{"formula": "bismuth(0001)/zirconia(001) (baddeleyite structure)", "xc": "r2SCAN+rVV10 with HSE06 band edges", "ΦBn [eV]": 1.67}
{"formula": "titanium nitride (100) [Fm-3m] deposited on NaTmS2(10-11) [R-3m]", "xc": "r2SCAN+rVV10 with HSE06 band edges", "remark": "this method failed a lab check: a barrier's change between two metals on one substrate; 4f levels left out", "ΦBn [eV]": 0.134, "ΦBp [eV]": 3.03}
{"formula": "titanium carbide (100) [Fm-3m] deposited on calcium cyanamide (01-12) [R-3m]", "xc": "r2SCAN+rVV10 with HSE06 band edges", "remark": "this method failed a lab check: a barrier's change between two metals on one substrate", "ΦBn [eV]": 2.92, "ΦBp [eV]": 1.94}
{"formula": "cobalt aluminide (110) [Pm-3m] deposited on magnesium orthogermanate (110) [Fd-3m]", "xc": "r2SCAN+rVV10 with HSE06 band edges", "remark": "this method failed a lab check: a barrier's change between two metals on one substrate", "ΦBn [eV]": 1.43, "ΦBp [eV]": 3.82}
{"formula": "ruthenium aluminide (100) [Pm-3m] deposited on strontium oxide (100) [Fm-3m]", "xc": "r2SCAN+rVV10 with HSE06 band edges", "remark": "this method failed a lab check: a barrier's change between two metals on one substrate", "ΦBn [eV]": 1.67, "ΦBp [eV]": 3.11}
{"formula": "Fm-3m Au(100) on P-4m2 InGaP2(100) [zincblende (110)], fit 3", "xc": "r2SCAN+rVV10 with HSE06 band edges", "remark": "this method failed a lab check: a barrier's change between two metals on one substrate", "ΦBn [eV]": 1.03, "ΦBp [eV]": 0.750}
{"formula": "film of nickel monosilicide on aluminum phosphide (001)", "xc": "r2SCAN with HSE06 band edges", "remark": "this method failed a lab check: a barrier's change between two contacts on one III–V crystal; this method failed a lab check: a barrier's change between two nitrides or other such compounds on Si or Ge", "ΦBn [eV]": 0.662, "ΦBp [eV]": 1.60}
{"formula": "bismuth(0001)/strontium oxide (001) (rock salt type)", "xc": "r2SCAN+rVV10 with HSE06 band edges", "ΦBn [eV]": 3.02}
{"formula": "Im-3m Nb(110) on Fd-3m ZnGa2O4(110)", "xc": "r2SCAN+rVV10 with HSE06 band edges", "remark": "this method failed a lab check: a barrier's change between two metals on one substrate", "ΦBn [eV]": 0.390, "ΦBp [eV]": 4.03}
{"formula": "Ta5Ge3(110) [I4/mcm] deposited on gallium fluoride (01-12) [R-3c]", "xc": "r2SCAN+rVV10 with HSE06 band edges", "remark": "this method failed a lab check: a barrier's change between two metals on one substrate", "ΦBn [eV]": 0.525, "ΦBp [eV]": 7.24}
{"formula": "P4/mmm CoPt(001) on I-42m Cu2ZnGeSe4(001)", "xc": "r2SCAN+rVV10 with HSE06 band edges", "remark": "this method failed a lab check: a barrier's change between two metals on one substrate", "ΦBn [eV]": 0.192, "ΦBp [eV]": 0.603}
{"formula": "4H-SiC with an a-Ta0.8Si0.2O2.06N0.23 overlayer", "xc": "r2SCAN with hybrid band edges", "remark": "a learned potential made the glass; this method failed a lab check: barrier for electrons", "electron barrier height [eV]": 0.196}
{"formula": "amorphous P0.9Al0.1O2.4 on GaN", "xc": "r2SCAN with hybrid band edges", "remark": "a learned potential made the glass; this method failed a lab check: barrier for electrons", "electron barrier height [eV]": 5.17}
{"formula": "film of rhodium silicide on silicon(110)", "xc": "r2SCAN with HSE06 band edges", "ΦBn [eV]": 0.654, "ΦBp [eV]": 0.465, "experiment": "RhSi on Si: Schottky barrier for electrons = 0.69 eV, Schottky barrier for holes = 0.34 eV (p-type)"}
{"formula": "gold(111) [Fm-3m] deposited on Cu2HgGeS4(110) [I-42m]", "xc": "r2SCAN+rVV10 with HSE06 band edges", "remark": "this method failed a lab check: a barrier's change between two metals on one substrate", "ΦBn [eV]": 0.618, "ΦBp [eV]": 0.465}
{"formula": "film of titanium disilicide on AlGaSb2(001)", "xc": "r2SCAN with HSE06 band edges", "remark": "this method failed a lab check: a barrier's change between two contacts on one III–V crystal; this method failed a lab check: a barrier's change between two nitrides or other such compounds on Si or Ge", "ΦBn [eV]": 0.380, "ΦBp [eV]": 0.468}
{"formula": "Cmcm TaB(010) on R-3 BaSnF6(10-10)", "xc": "r2SCAN+rVV10 with HSE06 band edges", "remark": "this method failed a lab check: a barrier's change between two metals on one substrate", "ΦBn [eV]": 0.310, "ΦBp [eV]": 7.44}
{"formula": "Fm-3m Ag(100) on Fm-3m LaN(100)", "xc": "r2SCAN+rVV10 with HSE06 band edges", "remark": "this method failed a lab check: a barrier's change between two metals on one substrate", "ΦBn [eV]": -0.313, "ΦBp [eV]": 0.955}
{"formula": "gold(111) [Fm-3m] deposited on HZO(102) [P2_1] [ferroelectric hafnia (210)]", "xc": "r2SCAN+rVV10 with HSE06 band edges", "remark": "this method failed a lab check: a barrier's change between two metals on one substrate", "ΦBn [eV]": 2.80, "ΦBp [eV]": 2.92}
{"formula": "palladium(001)/silica(0001) (quartz structure)", "xc": "r2SCAN+rVV10 with HSE06 band edges", "ΦBn [eV]": 2.75, "experiment": "Pd on SiO2 (amorphous): Schottky barrier for electrons = 4.2 eV (film)"}
{"formula": "Fd-3m LiGa(110) on C2/m Al2O3(100)", "xc": "r2SCAN+rVV10 with HSE06 band edges", "remark": "this method failed a lab check: a barrier's change between two metals on one substrate", "ΦBn [eV]": 1.88, "ΦBp [eV]": 4.76}
{"formula": "copper(111)/indium tantalate (010) (wolframite type)", "xc": "r2SCAN+rVV10 with HSE06 band edges", "ΦBn [eV]": 1.95}
{"formula": "monolayer WSSe (S side down) on Zr(10-10)", "xc": "r2SCAN+rVV10 with HSE06 band edges", "remark": "the sheet didn't stay whole; this method failed a lab check: a barrier's change between two contacts, against spectra", "ΦBn [eV]": 0.742, "ΦBp [eV]": 1.19}
{"formula": "Fm-3m ThN(100) on Pnma GeSe(001)", "xc": "r2SCAN+rVV10 with HSE06 band edges", "remark": "this method failed a lab check: a barrier's change between two metals on one substrate", "ΦBn [eV]": 0.317, "ΦBp [eV]": 1.01}